First-principles data

Task: estimate the DD-r2SCANH result for C15H10O2 (space group P-1) (at 2 gigapascals).
Answer: computed bandgap 3.1 eV

Task: estimate the r2SCAN meta-GGA result for Sr2CuSb (space group Fm-3m).
Answer: computed direct gap Eg,dir 0.674 eV

Q: What does PET-OMat-S (machine-learned potential) give for NiFe2Se4 (space group C2/m) (-2.25% biaxial strain in the (001) plane)?
A: The E_strain is 8.718 meV/atom and the average in-plane normal stress (+ tensile, − compressive) is -3.740 GPa.

Q: What does TASK give for C12O12Ru4S4 (space group I-43m) (at 4.5 gigapascals)?
A: The electron band mass is 3.22 m_e.

Q: What does r2SCANh give for C38H22 (space group P21/c)?
A: The computed bandgap is 1.9 eV.

Task: estimate the DFT (PBEsol) result for Ni7Sb (nickel antimonide) (space group P-6m2).
Answer: heat of formation -0.1 eV per atom

Q: What does DFT (PBEsol) give for Cd2Pb2SSe3 (space group P3m1)?
A: The directionally averaged hole effective mass (harmonic mean) is 0.645 m_e.

Task: estimate the DFT (PBEsol) result for the Pd-Ni compound PdNi2 (space group C2/m).
Answer: cell volume per atom 12 Å³/atom